{"compound": "NdRhIn5", "space_group": "P4/mmm", "method": "r²SCAN", "density [g/cm³]": 8.29, "energy above competing phases [meV/atom]": -29, "states at Fermi level [per eV per atom]": 0.30}
{"compound": "Co2WCl7", "space_group": "P2/c", "method": "r²SCAN+U", "density [g/cm³]": 3.29, "energy above competing phases [meV/atom]": 20}
{"compound": "Ti2SiO6", "space_group": "I4/mmm", "method": "PBE", "density [g/cm³]": 4.53, "energy above competing phases [meV/atom]": 666, "cohesive energy [eV/atom]": 6.06}
{"compound": "BaMgCu2P2", "space_group": "P-3m1", "method": "r²SCAN", "density [g/cm³]": 5.18, "cohesive energy [eV/atom]": 3.75, "states at Fermi level [per eV per atom]": 0.073}